{"compound": "hcp Ru(10-11) with a flat, clean surface", "system": "cut with its top layer 0.34 Å above the next, primitive surface cell", "method": "r2SCAN + Boltzmann transport", "remark": "this method missed its lab check", "diffuseness 1 - p of electron scattering (share of drift momentum lost, 0 if specular)": 0.520, "added resistivity times thickness per surface of a thick film (averaged over current directions) [μΩ cm nm]": 4.69, "added resistivity times thickness per surface of a thick film (current along [1-210]) [μΩ cm nm]": 4.01, "added resistivity times thickness per surface of a thick film (current along [10-1-2]) [μΩ cm nm]": 5.37, "diffuseness 1 - p of electron scattering (share of drift momentum lost, 0 if specular) (before relaxation)": 0.524, "added resistivity times thickness per surface of a thick film (if it were fully diffuse) [μΩ cm nm]": 9.01}
{"compound": "fcc Ir(111) under a graphene monolayer", "system": "102 Å² surface cell", "method": "LAK + Boltzmann transport", "remark": "the same calculation in r2SCAN missed its lab check", "diffuseness 1 - p of electron scattering (share of drift momentum lost, 0 if specular)": 0.490, "added resistivity times thickness per surface of a thick film [μΩ cm nm]": 2.90}
{"compound": "L12 Al3Li(111) under a thin melt-quenched Al2O3 layer", "system": "layer of 50 atoms per nm², mean of 2 samples, 111 Å² surface cell", "method": "r2SCAN + Boltzmann transport", "remark": "this method missed its lab check on pure metals; a learned potential made the layer", "diffuseness 1 - p of electron scattering (share of drift momentum lost, 0 if specular)": 0.885, "added resistivity times thickness per surface of a thick film [μΩ cm nm]": 12.81}
{"compound": "face-centred cubic copper (111) with a thin melt-quenched Al2O3 cap layer", "system": "layer of 51 atoms per nm², mean of 2 samples, 89 Å² surface cell", "method": "LAK + Boltzmann transport", "remark": "the same calculation in r2SCAN missed its lab check; a learned potential made the layer", "diffuseness 1 - p of electron scattering (share of drift momentum lost, 0 if specular)": 0.662, "added resistivity times thickness per surface of a thick film [μΩ cm nm]": 7.77}